DFT results

wurtzite GaN [P63mc], S on N's site next to interstitial H, charge 0, atom: Ga with 1 H at 1.61 Å, 3 N at 1.95 to 1.96 Å and 1 S at 2.35 Å, 1.6 Å from the defect; PBEsol ΔSCF on r²SCAN geometries (remark: such values missed their lab check, which had only other elements); Ga 2p core-level binding energy shift from the defect-free crystal -0.38 eV
parallel bilayer of WS2 with its upper layer shifted 5/12 of the cell's long diagonal from AbA AbA stacking, under a vertical pressure of 4 GPa, sites lettered from the bottom, anions in capitals, AbA BcB is at 1/3; r²SCAN+rVV10 (remark: not checked against measurements); stacking energy (enthalpy) relative to AbA BcB 19.48 meV per unit cell; vertical separation between the closest atomic planes of neighboring layers 2.851 angstrom; electrostatic potential jump from the vacuum below to the vacuum above -69.2 mV
elementary step Mo(NH₂)(HF)F* → Mo(NH₂)F* + HF* on the Mo/N termination of β-Mo₂N(001); optB88-vdW//rev-vdW-DF2 (remark: the same calculation in rev-vdW-DF2 missed its lab check); activation energy from the adsorbed reactant 0.08 eV
aqueous cleavage of the Sn-O bond of Sn(OH)3-OIn(OH)2(H2O) (a cluster model of an oxide of In, Ga, Zn or Sn, such as IGZO or ITO) by HCl, extra explicit H2O: 3, etchant: 1 mol/L, preassociated, pathway: metal binds incoming ligand first; LC-ωPBE-D3(BJ)/SMD//B3LYP-D4 (remark: this method missed its lab check; the change with temperature is unreliable; the metal has fewer neighbors than in many solids, so may react far more easily than its film; the metal may hold too few waters; ωB97M-V's barriers on metals are below measured ones; forms with a further bridge, which can be much lower, were left out); decadic logarithm of the Eyring–Polanyi rate per bond in s⁻¹ at 80 °C with the pre-formed etchant complex at 1 mol dm⁻³ 3.4
CH₃C(CH₂)CH₃_ads → CH₃C(CH₂)CH₂_ads + H_ads on aluminum-terminated theta-phase CuAl₂(001); r²SCAN+rVV10//rev-vdW-DF2 (remark: not checked against measurements); surface reaction energy ΔE, each adsorbate in its own cell 0.28 eV
dehydrated a-SiO₂ (strained, exposed Si sites, 1.4 free OH nm⁻²), F atom (bonded to Si of the surface; F-surface Si 1.57 Å) of reacted NF3 (split into FNO (with O from the slab, with no bond to the surface) and 2 × F (on Si)), adsorption density 0.69 nm⁻²; r²SCAN ΔSCF on r²SCAN+rVV10 geometries (remark: not checked against measurements; one small patch, and a learned potential made the glass; the surface is metastable, as it has a lower form; other products may be lower); ΔE_B(F 1s) relative to N-bonded F in NF₃ gas -2.40 eV; F 1s initial-state shift vs. N-bound F in NF₃(g) -2.12 eV; final-state relaxation contribution to the F 1s chemical shift from fluorine bonded to nitrogen in the free NF₃ molecule -0.28 eV
gas-phase abstraction Ir(EtCp)(cod) + H → Ir(cyclo[C(CHCH3)CHCHCHCH])(cod) + H2, cod: 1,5-cyclooctadiene; r²SCAN-D4//ωB97X-D3(BJ) (remark: the same calculation in ωB97M-V missed its lab check on transition metals' reaction enthalpies); reaction enthalpy ΔH_r (298 K) -81.2 kJ/mol
the reaction SiHI* → SiI* + H* on Ni/Si-terminated NiSi(010) (axes b < a < c); harmonic transition-state theory on rev-vdW-DF2 (remark: this method missed its lab check on barriers); 200 °C forward rate constant, log10(k/s⁻¹) 9.4; 300 °C forward rate constant, log10(k/s⁻¹) 10.1; 400 °C forward rate constant, log10(k/s⁻¹) 10.6; log10(k_rev/s⁻¹) at 300 °C, per site at unit coverages 7.7
anatase TiO2 with 1 Sc for Ti and 1 Ta for Ti in 16 formula units, lowest arrangement found, stress-free, space group Pmm2; DD-PBE0 on r²SCAN+rVV10 geometries (remark: not checked against measurements); computed E_gap 3.6 eV
pristine Cu(111), reaction Co(CO)3(NO) → Co(CO)2(NO)* + CO*, 0.88 nm² supercell, gas pressure 10 Pa; transition-state theory on rev-vdW-DF2//r²SCAN+rVV10 (remark: this method missed its lab check on sticking probabilities); log10 of the reverse rate constant in s⁻¹ at 250 °C 5.7; log10 of the site-normalised forward rate (s⁻¹) at 250 °C, reverse step neglected 3.4
silicon, N at an interstitial site, charge 0, Cs symmetry, local vibrational mode: the 3rd highest of 4, mostly of atoms other than the defect's N; HSE06 at r²SCAN's lattice; harmonic vibrational frequency (64-site supercell, single k-point) 547 1/cm
amorphous multicomponent oxide with In, Ga and Zn cations in a mole ratio of 5:1:6, O atom (bonded to 1 Ga and 2 Zn; to 3 Zn without the defect; 3.25 Å from the defect) at interstitial H (charge -1; as a hydroxyl; nearest metals Zn at 2.3 Å, Zn at 2.4 Å, Zn at 2.8 Å, Zn at 2.8 Å and In at 2.8 Å); DFT-r2SCAN (remark: not checked against measurements; a learned potential made the glass; it may ionize in a larger cell; metals trap two of the electrons, and in HSE06 such forms are almost never as stable as charge +1; includes a lasting rearrangement of the glass; without the cell's charged background, about 0.2 eV higher per unit of positive charge; with the core hole its sign may differ); initial-state contribution to the O 1s binding energy shift from the average over O atoms in the defect-free film -0.02 eV; initial-state O 1s core-level binding energy shift relative to the same atom in the defect-free structure 0.69 eV